{"formula": "Ti3Co2Cu", "sg": "P-3m1", "case": "(10-10)-oriented surface, 10.9 Å thin film", "xc": "GGA-PBEsol", "surface energy σ [J/m²]": 2.34}
{"formula": "CaPd2PAs", "sg": "I4mm", "case": "(100)-oriented surface, 4.2 Å thin film", "xc": "rMS-RPBEl", "remark": "doubtful: it includes the strain energy of another functional's geometry", "surface energy σ [J/m²]": 0.75}
{"formula": "MgNbPt2", "sg": "P4/mmm", "case": "(110) surface, 4.0 Å film", "xc": "MS-PBEl", "remark": "doubtful: it includes the strain energy of another functional's geometry", "surface energy σ [J/m²]": 2.00}
{"formula": "Sr2Au3Ag", "sg": "Cm", "case": "(010)-oriented surface, 9.4 Å thin film", "xc": "r²SCAN", "surface energy σ [J/m²]": 0.84}
{"formula": "Sr2MnO3F", "sg": "P4/nmm", "case": "(100)-oriented surface, 5.7 Å thin film", "xc": "HSE", "remark": "not the ground state; doubtful: it includes the strain energy of another functional's geometry", "surface energy σ [J/m²]": 0.89}
{"formula": "BaPt2As", "sg": "I-42d", "case": "(110)-oriented surface, 7.3 Å thin film", "xc": "r²SCAN", "surface energy σ [J/m²]": 0.88}
{"formula": "Ti4TaMn", "sg": "C2/m", "case": "(010)-oriented surface, 8.9 Å thin film", "xc": "r²SCAN", "surface energy σ [J/m²]": 2.19}
{"formula": "ScInS2", "sg": "P63/mmc", "case": "(11-20)-oriented surface, 5.5 Å thin film", "xc": "r2SCAN+SOC", "remark": "doubtful: it includes the strain energy of another functional's geometry", "surface energy σ [J/m²]": 0.68}